DFT results

monoclinic F (space group P2_1/c); optB88-vdW (remark: without LO-TO splitting); top zone-centre optical mode: 889 cm⁻¹
tetragonal GeSiC2 (space group P-4m2), under biaxial strain of +3% in the (001) plane, other dimensions fixed; DFT (r2SCAN); average nearest-neighbor distance ⟨dNN⟩: 1.953 Å; minimum first-shell distance around Ge: 2.008 Å; first-shell Ge bond distance (max.): 2.008 Å
triclinic HgAg2GeTeSSe2 (space group P1); MACE-MPA-0 (machine-learned potential); bulk modulus B0: 30 GPa
ZrNbZn6 (space group P4/mmm); optB86b-vdW; mean atomic volume: 16 Å³/atom
trigonal Ba2SeH2 (space group P-3m1); BEEF-vdW; Debye temperature ΘD from the average sound velocity: 225.9 K
rhombohedral AlIn4As5 (space group R3m), keeping the In4AlP5 lattice; GW (G₀W₀@r2SCAN); calculated band gap Eg: 1.4 eV
hexagonal VSe (space group P6_3/mmc), uniaxial strain ε = +2% along [0001]; SCAN (remark: not the ground state); total magnetic moment per atom: 1.5 Bohr magnetons per atom
rhombohedral B5N2As2Sb (space group R3m); DFT (r2SCAN); lowest optical phonon frequency at Γ (imaginary shown as negative): 51.82 cm⁻¹